DFT results

Within HSE06 with spin–orbit coupling, p-type transport in Y2Ge2O7 (C2/m) is found to have a highest power factor normalised by the relaxation time at 300 K of 12 ×10¹⁰ W/(m K² s), a highest power factor normalised by the relaxation time at 600 K of 20 ×10¹⁰ W/(m K² s) and a highest power factor normalised by the relaxation time at 900 K of 22 ×10¹⁰ W/(m K² s).
Within r2SCAN+rVV10, montroydite (HgO) (Pnma) (at 300 K) is found to have a median speed of heat-carrying phonons along the highest-κ direction of 2.1 km/s and a median relaxation time of heat-carrying phonons along the highest-κ direction of 3.9 ps.
InSn2Br5 (I4/mcm) was studied in r2SCAN+rVV10, where its E_hull equals 0.0 meV per atom, its cohesive energy equals 2.94 eV/atom, its mass per unit volume equals 5.12 g/cm3 and its formation energy with SOC equals -0.804 eV/atom.
RbFe3(SeO4)2(OH)6 (R-3m) was studied in r2SCAN+U, where its max. phonon frequency equals 3623 1/cm, its highest Γ-point LO phonon wavenumber equals 3623 1/cm, its mean vibrational frequency equals 675 1/cm, its Debye temperature from the mean phonon frequency equals 1295 K, its largest phonon band gap equals 2525 1/cm and its vibrational energy at 0 K equals 125.6 meV per atom.